Computed values

PBE0-D3(BJ)//ωB97X-D3(BJ) gives the gas-phase dissociative electron attachment e⁻ + GeBr2I → GeBr2⁻ + I (remark: not checked against measurements) a reaction threshold energy from thermochemistry at 0 K of -0.61 eV. TASK on r2SCAN geometries gives SiC (polytype 3C, space group F-43m, dopant Ga, C-site dopant occupancy 3.12%, concentration 1.5×10²¹ cm⁻³) (periodic array of neutral dopants, at the undoped r2SCAN lattice, no spin-orbit coupling) (remark: not checked against measurements; one dopant per cell can't show mixed charge states) a number of itinerant carriers in the host bands per dopant of 0.00. PBEsol on HSE06 geometries gives Al on Zn's site with added H (charge +2; 2.2 Å into the amorphous InGaZn4O7 from the interface; nearest its centre are O at 1.6 Å, Zn at 2.1 Å and Al at 2.3 Å) in a stack of amorphous Al2O3 on an amorphous InGaZn4O7 substrate (remark: atoms' shifts narrowly missed their lab check; one small model of the interface; includes a wider rearrangement of the stack) a change in initial-state Zn 2p binding energy caused by the defect at one atom 4.3 Å from its centre of 0.65 eV, a change in initial-state In 3d binding energy caused by the defect at one atom 4.7 Å from its centre of 0.53 eV, a change in initial-state Al 2p binding energy caused by the defect at one atom 4.8 Å from its centre of 0.32 eV and a change in initial-state O 1s binding energy caused by the defect at one atom 4.9 Å from its centre of 0.38 eV. PBEsol ΔSCF on HSE06 geometries gives an O atom (bonded to 3 Ga at 1.84 to 1.93 Å; 5.5 Å into the β-Ga2O3 from the interface) in a stack of amorphous SiO2 on β-Ga2O3(010) (remark: atoms' shifts narrowly missed their lab check; one small model of the interface) an O 1s core-level shift (CLS) referenced to the mean binding energy within the β-phase Ga2O3 of -0.22 eV, an initial-state part of the O 1s shift (relative to the mean line inside the β-Ga2O3) of -0.22 eV and a final-state (screening) part of the O 1s shift (relative to the mean line inside the β-Ga2O3) of 0.00 eV. PBE0-D3(BJ)//ωB97X-D3(BJ) predicts that the reaction MoH2Cl2(g) + e⁻ → MoH2Cl⁺(g, rearranged) + Cl⁻(g) + e⁻ (remark: not checked against measurements) has a reaction threshold energy from thermochemistry at 0 K of 8.49 eV. B3LYP-D4/C-PCM with no outer waters gives aqueous-phase [CuBr(H2O)4]+ (square pyramidal, doublet) a highest normal-mode frequency (harmonic) of 3835 1/cm. HSE06 gives the F-vacancy pair (FN–VGa) in wurtzite gallium nitride in P6_3mc (net spin 2 μB at charge +1 and 1 μB at charge 0) (remark: the spin is unsure; such values missed their lab check) a PL FWHM (0 K, hole capture, initial charge 0) of 0.33 eV. RPBE on r2SCAN+rVV10 geometries predicts that one Fe atom on suspended graphene with a H-saturated double vacancy, each of its 4 edge atoms bearing one H (remark: not checked against measurements) has an energy barrier for passing through the monolayer from the landing site of 0.48 eV and a permeation barrier across the sheet, referenced to the lowest-energy site of 0.62 eV. HSE06 gives Mo on the Ca site (MoCa) in fluorite calcium fluoride (remark: this charge state isn't settled) a shortest Mo–F bond length, q = +4 of 1.88 Å, a distance of the Mo atom from the lattice site, charge +4 of 0.03 Å, a shortest Mo–F bond length, q = +3 of 1.97 Å, a distance of the Mo atom from the lattice site, charge +3 of 0.02 Å, a shortest Mo–F bond length, q = +2 of 2.07 Å and a distance of the Mo atom from the lattice site, charge +2 of 0.00 Å. RPBE on r2SCAN geometries gives Pd_Ti in a-Ti42C17N41 (mean over sites) (remark: not checked against measurements; a learned potential made the glass) a substitutional formation energy referenced to bulk Pd and bulk Ti of 3.73 eV. HSE06 predicts that Mo at an interstitial site (Mo(i)) in cubic strontium titanate has a shortest Mo–O bond length, q = +6 of 1.75 Å, a shortest Mo–O bond length, q = +5 of 1.83 Å, a shortest Mo–O bond length, q = +4 of 1.91 Å, a shortest Mo–O bond length, q = +2 of 2.04 Å and a shortest Mo–O bond length, q = +1 of 2.09 Å. rev-vdW-DF2 gives monolayer WSe2 with an adsorbed Ta_5 cluster (unreacted with the surface) (remark: the same calculation in r2SCAN+rVV10 missed its lab check; rests on an intact structure that is metastable against reacting with the surface; the flat form isn't level) an energy of the heaped or upright form less the flat-lying form of -2.06 eV. RPBE on r2SCAN+rVV10 geometries predicts that a shorted metal-ferroelectric-metal structure of Pca2_1 Hf0.5Zr0.5O2(001) with W(110) as top and bottom electrodes (8 cation planes thick, ordered alloy, bcc W strained to fit the film, abrupt single-domain model, polarization counted from cubic fluorite, with 1 O added for each outermost cation at its top interface) (remark: not checked against measurements; such voltages were far off in lab checks, mostly with the wrong sign) has a built-in bias Vbi (TE minus BE electron barrier, D = 0) of 0.05 V. transition-state theory with Eckart tunneling on PW6B95-D3(BJ)//ωB97X-D3(BJ) predicts that the metathesis reaction Rh(CH2CHCH2)3 + SiH2Cl2 → RhH(CH2CHCH2)2 + SiHCl2CH2CHCH2 in the gas phase (remark: not checked against measurements; part of the path wasn't followed, so the barrier may be higher) has a decadic logarithm of the reaction rate constant in cm³ per molecule per second at 100 °C in the high-pressure limit of -25.7, a decadic logarithm of the reaction rate constant in cm³ per molecule per second at 200 °C in the high-pressure limit of -23.5, a decadic logarithm of the reaction rate constant in cm³ per molecule per second at 300 °C in the high-pressure limit of -22.1 and a decadic logarithm of the reaction rate constant in cm³ per molecule per second at 400 °C in the high-pressure limit of -21.1. rev-vdW-DF2//r2SCAN+rVV10 gives H2S on amorphous Si2N2O with 1.7 NH2/nm², 3.4 OH/nm² and 3.4 NH/nm² (coverage 0.85 per nm², intact) (remark: not checked against measurements; one small patch, and a learned potential made the glass; the surface is metastable, as it has a lower form) an adsorption energy, negative when adsorption is favourable of -0.38 eV. rev-vdW-DF2 gives the band of the O-H stretch of weakly hydrogen-bonded OH bonded to Si (2 modes per cell) at the reacting site after the step O-H* + SiPh(OMe)3 → O-SiPh(OMe)2* + MeOH on α-cristobalite SiO2(101) surface with 4.9 single silanol groups per nm² (1.6 nm² cell) (remark: not checked against measurements; the product may have lower forms) an IIR per cell (E ⊥ surface) of 8.5 km/mol.